r²SCAN-D4//ωB97X-D3(BJ) run on electron-impact ion-pair formation from gas-phase Ru(CO)(PF3) yielding Ru(CO)⁺ and PF3⁻ (remark: not checked against measurements; a ground state's spin is unsure) finished: thermochemical onset at 0 K = 9.80 eV
r²SCAN+rVV10 run on 2H-molybdenum disulfide, substitutional calcium on the molybdenum site (Ca_Mo) finished: Q_Bader(Ca), q = 0 = 1.32 e